Computed values

Within r2SCAN+U+rVV10, monoclinic Cu3(SeO3)2F2 (C2/m) is found to have a bipolar energy splitting of 0.00 eV.
Ruddlesden–Popper Sr3V2O7 (I4/mmm) was studied in r2SCAN+U, where its bipolar energy splitting equals 0.00 eV.